Computed values

1. ordered Hf0.5Zr0.5O2 in Pc, W-on-Hf substitution (W_{Hf}), spin state with total moment 1 μB for defect charge -3 and 0 μB for defect charge -4: r²SCAN (remark: one charge would lose its carrier to a band; this method missed its lab check) transition level (-4/-3) above E_v 4.56 eV, transition level (-4/-3) below E_c -0.09 eV
2. reaction SiCl2N(C(CH3)(NCH3))(CH3)* → Me-amd* + SiCl2* on Sc/Si-terminated ScSi(010) (axes c < a < b), Me-amd: N,N'-dimethylacetamidinate: harmonic transition-state theory on RPBE//rev-vdW-DF2 (remark: the program warned about an electronic state; further bonds break past the saddle) log10 of the rate constant of the forward reaction in s⁻¹ at 200 °C 10.9, log10 of the rate constant of the forward reaction in s⁻¹ at 300 °C 11.2, log10 of the rate constant of the forward reaction in s⁻¹ at 400 °C 11.5, log10 of the backward rate constant in site⁻¹ s⁻¹ at 300 °C and unit coverages 0.1
3. amorphous In-Ga oxide (In:Ga = 1:1), O atom (bonded to 1 In and 3 Ga at 1.89 to 2.20 Å), defect-free, quenched sample 3: LAK on r2SCAN geometries (remark: such values missed their lab check; a learned potential made the glass; the sign means little, as η is near 1) ¹⁷O C_Q -2.03 MHz
4. gaseous Ru(EtCp)Et⁺, doublet, cation of: ethyl(ethylcyclopentadienyl)ruthenium: ωB97X-D3(BJ) Ru partial atomic charge (Hirshfeld) 0.52 e, Hirshfeld charge on the EtCp ligand 0.36 e, Hirshfeld fragment charge of C2H5 0.13 e, Hirshfeld spin population ρ_spin(Ru) 0.79, Hirshfeld spin population on the ethylcyclopentadienyl ligand 0.10, spin population (Hirshfeld) of the ethyl fragment 0.10
5. B2 RuAl in Pm-3m, Ga on Ru's site: r²SCAN (remark: not checked against measurements) principal value of the isotropic elastic dipole tensor, P (positive = expansive) 3.8 eV
6. amorphous HfO2 with 6.7 OH per nm², reaction O-H* + MoCl5 → O-MoCl4* + HCl at a full inhibitor layer of bis(dimethylamino)dimethylsilane (bound by SiMe2(NMe2)2 + H* → SiC4H12N* + C2H7N; 1.7 per nm²), 1.19 nm² cell, gas at 10 Pa: transition-state theory on rev-vdW-DF2//r2SCAN+rVV10 (remark: not checked against measurements; from a constrained structure, not a true saddle; includes a rearrangement of the surface; one patch of a glass that a learned potential made; with estimated vibrations) log10 of the net rate per site in s⁻¹ at 250 °C, ignoring competing reactions 0.0, log10 of the net rate per site in s⁻¹ at 400 °C, ignoring competing reactions -0.4, log10 of the net rate per site in s⁻¹ at 550 °C, ignoring competing reactions -0.7
7. dizirconium silicide in I4/mcm, nitrogen displaced off-center from the silicon lattice site: r²SCAN (remark: not checked against measurements) formation energy above that of the most favorable N site, at the Zr-rich extreme where the formation energy of a native defect falls to zero 0.00 eV, formation energy above that of the most favorable N site, at the Si-rich extreme where the formation energy of a native defect falls to zero 3.75 eV, relative formation energy of N (most stable site = 0) at chemical potentials midway between the two limits 1.75 eV
8. amorphous In-Zn-O with In:Zn = 2:1, Zn atom (bonded to 4 O; to 5 O without the defect; 3.92 Å from the defect) at interstitial H (charge -1; as a hydroxyl; nearest metals In at 2.5 Å, In at 2.8 Å, In at 2.8 Å, In at 3.1 Å and In at 3.4 Å): r²SCAN (remark: not checked against measurements; a learned potential made the glass; metals trap two of the electrons, and in HSE06 such forms are almost never as stable as charge +1; includes a lasting rearrangement of the glass; without the cell's charged background, about 0.2 eV higher per unit of positive charge; with the core hole its sign may differ) ΔE_B(Zn 1s, initial state) with respect to the pristine-film Zn average 0.28 eV, Zn 1s binding energy shift in the initial-state approximation, relative to the same atom without the defect 0.78 eV
9. TiN(111) with θ(O) = 1 at the next N sites and θ(H) = 1/3 on top of the O, butylphosphonic acid adsorbed, cell footprint 0.93 nm², gas pressure set to 10 Pa: transition-state theory on optB88-vdW//r2SCAN+rVV10 (remark: not checked against measurements) log10 of the equilibrium fractional coverage by the intact molecule at 250 °C, ignoring reactions -0.3
10. Ni(iPr-dad)2 adsorbed on Al/Ni-terminated NiAl(110), iPr-dad: 1,4-diisopropyl-1,4-diazabutadiene: rev-vdW-DF2 longest C-C bond length in the adsorbate 1.53 Å, max. Ni-N bond length (adsorbate) 1.92 Å, max. C-N bond length (adsorbate) 1.48 Å
11. 3C-carborundum in F-43m, As-on-C substitution (As_{C}), best-case growth conditions for incorporation, μ_As = -0.09 eV and μ_C = -0.43 eV with the elemental standard states as zero: r2SCAN with HSE06 band edges + a hydrogenic model with r2SCAN's band mass (remark: not converged with the cell's size; not checked against measurements) defect formation energy of the 0 charge state for E_F at the valence band edge 3.36 eV
12. bare amorphous Al2O3, surface Al atom (bonded to 5 O; 0.9 Å below the surface's top heavy atom): r2SCAN ΔSCF on r2SCAN+rVV10 geometries (remark: one small patch, and a learned potential made the glass; its calibration, in a metal, may not carry over) Al 2p3/2 photoelectron peak position on a vacuum-referenced binding-energy scale calibrated with one experimental line 79.80 eV
13. beta-Ga2O3 in C2/m, Mg on Ga's site next to a vacancy of O, charge 0, spin 1/2, on the O site with 3 Ga at a mean 1.91 Å and the Ga site with 6 O at a mean 2.00 Å, about C1 symmetry: HSE (remark: this charge is never the stable one) total spin-up minus spin-down population of the Ga atoms 0.60 electrons, total spin-up minus spin-down population of the Mg atoms 0.06 electrons, total spin-up minus spin-down population of the O atoms 0.34 electrons
14. amorphous Si2N2O with 1.7 NH2, 3.4 OH and 3.4 NH per nm², (cyclopentadienyl)tris(dimethylamido)hafnium adsorbed, 1.18 nm² cell: r2SCAN+rVV10 (remark: one patch of a glass that a learned potential made; the slab has a lower form) shortest distance from the molecule's N to the surface's H 1.70 Å, max. Δd/d_0 of the molecule's Hf-N bonds on adsorption 3 %, Bader charge of the adsorbate 0.09 e
15. amorphous SiO2 surface with OH at an areal density of 4.1 nm⁻², surface Si atom (bonded to 3 O, and to O of the adsorbate; 1.3 Å below the adsorbate-free surface's top heavy atom) beside reacted acetone (inserted into a surface Si-O bond), adsorbate coverage of 0.69 per nm²: r2SCAN+rVV10 (remark: one small patch, and a learned potential made the glass; the surface is metastable, as it has a lower form; other products may be lower) shortest Si–O bond length 1.60 Å, longest Si-O bond distance 1.64 Å, interatomic distance of the Si-O bond (substrate to adsorbate) 1.63 Å
16. bare (110) face of tungsten, reaction Ru(acac)2(CO)2 → C12H13O6Ru* + H* (by C-H scission; Ru(acac)2(CO)2 = bis(acetylacetonato)dicarbonylruthenium), cell footprint 1.48 nm², gas pressure set to 10 Pa: transition-state theory on optB88-vdW//r2SCAN+rVV10 (remark: r2SCAN+rVV10 missed its lab check on sticking probabilities; a lower path may exist) log10 of the rate constant of the reverse reaction in s⁻¹ at 250 °C 4.3, log10 of the reactive uptake coefficient at 250 °C 0.0
17. a free-standing (001) film of 2 cation layers cut from α-PbO2-type (Pbcn) TiO2, indexed on a 4.5 × 5.5 × 4.9 Å cell, bare: r2SCAN+rVV10 (remark: not checked against measurements; the film left that phase as it relaxed, and what it became depends on the search; these methods wrongly put other TiO2 phases below rutile) excess energy over the rutile-type (P42/mnm) bulk crystal 1020.6 meV per cation
18. Pt_6/h-BN monolayer, before reaction with the surface: HSE06+D3(BJ)//r2SCAN+rVV10 (remark: the same calculation in r2SCAN+rVV10 missed its lab check; the flat form isn't level) energy of the heaped or upright form less the flat-lying form -1.78 eV
19. adsorbate-free Cu (111) facet, C atom (in C3H11AlN; bonded to 3 H and N; one of 3 alike) of reacted AlH3(NMe3) (split into C3H11AlN (on Cu) and H (on Cu)), adsorbate coverage of 1.14 per nm²: RPBE ΔSCF on r2SCAN+rVV10 geometries (remark: its lab check passed, but had no case like this; other products may be lower; the hole is probably overscreened in this small cell) binding energy of the C 1s photoemission line (zero at the Fermi level, calibrated using one measured line) 286.94 eV
20. glassy Y2Si2O7, reaction Si-O + H2O → Si-OH + H-O of one molecule with one Si-O bond, for a representative 1.62 Å bond between the Si under attack (bound to 4 O) and the leaving-group O (bound to 1 Si and 2 Y, at 96° and 122° to the bond): r2SCAN on r2SCAN+rVV10 geometries (remark: the same calculation in r2SCAN+rVV10 missed its lab check on reaction energies; a learned potential made the glass; other bonds change too; the search is unsure in glasses with a metal; the molecule splits at another bond first; the attacked bond doesn't fully break) reaction energy relative to the gas-phase molecule and the pristine glass (negative = exothermic) 1.22 eV
21. freestanding (0001)-oriented film of wurtzite AlN (P63mc, 3 cation layers thick), 3 each of F⁻ and H⁺ adsorbed on the positive and negative surfaces, respectively, per 2×2 cell of 33 Å²: r2SCAN+rVV10 (remark: not checked against measurements; sensitive to the arrangement of H; the k-mesh can miss a band edge) bulk-referenced electron affinity (positive polarization face) 4.33 eV, EA (bulk band edge, negative polar face) -0.33 eV
22. clean Si0.75Ge0.25(001)-2×1, band of the symmetric Si-H stretch of SiH2 bonded to Si (one mode per cell) at the reacting site after the step Si2H6(g) → Si2H5* + H* (at the two atoms of one dimer (bare Si and bare Si)), 2.4 nm² supercell: rev-vdW-DF2 (remark: the product may have lower forms) ω_harm 2108 cm-1
23. amorphous HfO2 between Ti3AlC(001) electrodes, mean line of the regular Ti atoms inside the electrode in a stack: PBEsol ΔSCF on r2SCAN geometries (remark: one small model of the interface) titanium 2p3/2 photoelectron binding energy E_b below the Fermi level, calibrated to one experimental reference line 454.62 eV
24. elementary step MoNI3* + H* → MoNI2* + HI* on β-Mo2N(001) with mixed Mo/N termination: optB88-vdW//rev-vdW-DF2 (remark: this method puts whole depositions too far uphill; the program warned about an electronic state) reaction energy at infinite separation of the adsorbed species 1.89 eV
25. Be–Ge pair (neutral atoms, isolated), for the lowest state found, signed by the polarity of the germanium end: scalar-relativistic r2SCAN electric dipole moment at an internuclear distance of 0.1 Å -0.56 D, electric dipole moment at an internuclear distance of 0.125 Å -0.31 D, electric dipole moment at an internuclear distance of 0.15 Å -0.20 D, electric dipole moment at an internuclear distance of 0.2 Å -0.30 D, electric dipole moment at an internuclear distance of 0.25 Å -0.52 D, electric dipole moment at an internuclear distance of 0.3 Å -0.75 D
26. molybdenum (110) surface, bare before adsorption, with 10.7 × 10¹⁴ Br atoms/cm² adsorbed, reaction Br(g) → Br(surface), surface unit cell of 0.84 nm²: r2SCAN+rVV10 (remark: this method missed its lab check) integral reaction energy at this coverage, averaged from zero coverage -3.38 eV
27. the reaction Ta(NH2)Br* → Ta(NH)Br* + H* on N-terminated ε-TaN(10-11): RPBE//rev-vdW-DF2 forward activation barrier from the adsorbed reactant 0.98 eV
28. single Ag atom on free-standing graphene with a six-atom hole (one ring), adsorbed state, relaxed: r2SCAN+rVV10 (remark: this method missed its lab check) distance from the sheet's mid-plane 0.00 Å
29. IGZO in R3m, Co-on-Ga substitution (Co_{Ga}), ordered supercell, q = 0, 2 unpaired spins, defect density 1e20 cm⁻³: r2SCAN + T-matrix and Boltzmann transport (remark: this method missed its lab check; leaves out scattering by the defect's spin or reorientation; the real, disordered material conducts heat much less well) average phonon-defect scattering rate at 0.5 THz 0.0019 ns⁻¹, average phonon-defect scattering rate at 1 THz 0.024 ns⁻¹, average phonon-defect scattering rate at 1.5 THz 0.12 ns⁻¹, average phonon-defect scattering rate at 2 THz 0.37 ns⁻¹, average phonon-defect scattering rate at 3 THz 15 ns⁻¹, average phonon-defect scattering rate at 4 THz 6.7 ns⁻¹
30. copper dialuminide in I4/mcm, randomly distributed C interstitials, 6.2 defects per 100 lattice sites: GGA-PBEsol root-mean-square displacement of atoms from their ideal lattice positions 0.17 Å, largest principal strain against the perfect crystal at equal volume (in any cell, uncertain by up to 2 points) 1.3 %, mean number of aluminum neighbours around an interstitial 4.5, mean number of copper neighbours around an interstitial 0.3
31. Si(111), with one H on each top Si atom, ordered monolayer of the alkene C8H8 (Si-H* + R-CH=CH2 → Si-CH2CH2R*, R = phenyl), 3.13 molecules per nm², 2 per cell: BEEF-vdW on rev-vdW-DF2 geometries (remark: not checked against measurements) reaction energy per molecule relative to the uncoated surface and gas-phase molecules (negative = favorable) -1.36 eV
32. homogeneous gas reaction in which ZrF4 and BH3 swap ligands to yield ZrHF3 and BH2F: collision-limit rate theory on ωB97M-V//ωB97X-D3(BJ) (remark: not checked against measurements; no saddle was found, and the real rate may be far lower) log10 of an upper bound on the fraction of collisions that lead to reaction at 100 °C in the high-pressure limit -8.4, log10 of an upper bound on the fraction of collisions that lead to reaction at 200 °C in the high-pressure limit -6.4, log10 of an upper bound on the fraction of collisions that lead to reaction at 300 °C in the high-pressure limit -5.1, log10 of an upper bound on the fraction of collisions that lead to reaction at 400 °C in the high-pressure limit -4.2